Sr-Cu-Al compound SrCuAl<sub>2</sub> (R-3m), Sr-site Ca, 1 in every 8 substituted / DFT-HSE06 / DOS near E<sub>F</sub> (about ±0.4 eV) 0.450 states/eV per atom
Sc-Ni-In-Sn compound Sc<sub>8</sub>Ni<sub>6</sub>InSn (P2/m) / DFT-r2SCAN / DOS near E<sub>F</sub> (about ±0.4 eV) 0.641 states/eV per atom
Ba-Pd-In compound Ba<sub>2</sub>Pd<sub>3</sub>In (R-3m), neutral N in an interstitial position, 24-atom simulation cell / DFT-r2SCAN / DOS near E<sub>F</sub> (about ±0.4 eV) 0.456 states/eV per atom
Ti3InS6 (R-3), Ni substituting for In, 1 in 4 / DFT-PBEsol / DOS near E<sub>F</sub> (about ±0.4 eV) 0.499 states/eV per atom